DFT results

Formula, Space group, Case, Theory, Remark, Result
Sc5PdNi4, P4/mmm, "(110) surface, 6.7 Å film", DFT-r2SCAN, -, ⟨dNN⟩ 2.640 Å; geometric slab thickness excluding atomic radii 4.601 Å; shortest interatomic distance 2.514 Å
MnGa2O4(110) surface, C2/m, d_slab = 11.5 Å, DFT-HSE06, not the ground state, ⟨dNN⟩ 1.885 Å; geometric slab thickness excluding atomic radii 10.30 Å; shortest interatomic distance 1.789 Å
ordered WSnTe1.5S2.5, P1, -, rVV10, -, ⟨dNN⟩ 2.537 Å; lattice parameter a 6.576 Å; b 7.028 Å; unit-cell parameter c 7.798 Å; average Te nearest-neighbor distance 2.842 Å; average S nearest-neighbor distance 2.378 Å
Zr2AgAl2, P4/mbm, "(100) surface, 9.9 Å film", DFT-r2SCAN, -, ⟨dNN⟩ 2.690 Å; geometric slab thickness excluding atomic radii 8.825 Å; shortest interatomic distance 2.562 Å
FeAuZn(101) surface, P4/nmm, d_slab = 11.3 Å, DFT-r2SCAN, -, ⟨dNN⟩ 2.541 Å; geometric slab thickness excluding atomic radii 10.88 Å; shortest interatomic distance 2.370 Å
La2AgIn3(11-20) surface, P3m1, d_slab = 9.8 Å, DFT-r2SCAN, -, ⟨dNN⟩ 3.009 Å; geometric slab thickness excluding atomic radii 7.811 Å; shortest interatomic distance 2.832 Å
InGaBP3(010) surface, Cm, d_slab = 7.3 Å, DFT-HSE06, -, ⟨dNN⟩ 2.117 Å; geometric slab thickness excluding atomic radii 6.090 Å; shortest interatomic distance 1.920 Å
Ir2CuAl4(0001) surface, R-3m, d_slab = 13.3 Å, DFT-r2SCAN, -, ⟨dNN⟩ 2.491 Å; geometric slab thickness excluding atomic radii 11.57 Å; shortest interatomic distance 2.473 Å
Ir3Pt(110) surface, P4/mmm, d_slab = 7.7 Å, DFT-r2SCAN, -, ⟨dNN⟩ 2.646 Å; geometric slab thickness excluding atomic radii 5.760 Å; shortest interatomic distance 2.614 Å
Sc5S2(001) surface, C2/c, d_slab = 9.3 Å, DFT-r2SCAN, -, ⟨dNN⟩ 2.588 Å; geometric slab thickness excluding atomic radii 8.135 Å; shortest interatomic distance 2.541 Å
Mg2SiO4, Fddd, "(001) surface, 10.8 Å film", DFT-HSE06, -, ⟨dNN⟩ 1.735 Å; geometric slab thickness excluding atomic radii 9.577 Å; shortest interatomic distance 1.623 Å
ordered Mg0.5Hg0.5O(001) surface, C2/c, d_slab = 10.7 Å, DFT-HSE06, -, ⟨dNN⟩ 2.001 Å; geometric slab thickness excluding atomic radii 8.578 Å; shortest interatomic distance 1.982 Å
CrMnAl2, P4mm, "(110) surface, 4.1 Å film", DFT-r2SCAN, doubtful, ⟨dNN⟩ 2.499 Å; geometric slab thickness excluding atomic radii 2.961 Å; shortest interatomic distance 2.450 Å
TaV5C4(100) surface, C2/m, d_slab = 12.3 Å, DFT-r2SCAN, -, ⟨dNN⟩ 2.012 Å; geometric slab thickness excluding atomic radii 10.68 Å; shortest interatomic distance 1.954 Å
FeRh2Co, I-4m2, "(100) surface, 7.3 Å film", DFT-PBEsol, -, ⟨dNN⟩ 2.512 Å; geometric slab thickness excluding atomic radii 5.418 Å; shortest interatomic distance 2.479 Å
PbCdSTe, R3m, "(11-20) surface, 6.3 Å film", DFT-r2SCAN, -, ⟨dNN⟩ 2.681 Å; geometric slab thickness excluding atomic radii 5.351 Å; shortest interatomic distance 2.515 Å
Rb2CdF2Cl2(100) surface, I4/mmm, d_slab = 4.6 Å, DFT-HSE06, -, ⟨dNN⟩ 2.453 Å; geometric slab thickness excluding atomic radii 2.632 Å; shortest interatomic distance 2.206 Å
CrSeBr, Pmmn, "2D slab, 2 layers thick", rVV10, -, ⟨dNN⟩ 2.543 Å; height difference Δz between the highest and lowest atoms 13.60 Å; mean interlayer spacing ⟨d⟩ 7.843 Å
VRh(100) surface, Cmmm, d_slab = 17.3 Å, DFT-r2SCAN, -, ⟨dNN⟩ 2.451 Å; geometric slab thickness excluding atomic radii 16.49 Å; shortest interatomic distance 2.231 Å
UBi2O6(10-10) surface, P-3m1, d_slab = 10.0 Å, DFT-HSE06, -, ⟨dNN⟩ 2.096 Å; geometric slab thickness excluding atomic radii 8.852 Å; shortest interatomic distance 1.914 Å
Ti2GeO6(001) surface, P42/mnm, d_slab = 17.6 Å, DFT-HSE06, -, ⟨dNN⟩ 1.862 Å; geometric slab thickness excluding atomic radii 16.09 Å; shortest interatomic distance 1.801 Å
TaO2(110) surface, I41/a, d_slab = 10.2 Å, DFT-r2SCAN, -, ⟨dNN⟩ 1.966 Å; geometric slab thickness excluding atomic radii 9.441 Å; shortest interatomic distance 1.891 Å
Na4AgI5(11-20) surface, R-3m, d_slab = 8.9 Å, DFT-HSE06, -, ⟨dNN⟩ 3.024 Å; geometric slab thickness excluding atomic radii 7.385 Å; shortest interatomic distance 2.822 Å
YRhGa(010) surface, Pnma, d_slab = 4.3 Å, DFT-r2SCAN, -, ⟨dNN⟩ 2.565 Å; geometric slab thickness excluding atomic radii 2.071 Å; shortest interatomic distance 2.473 Å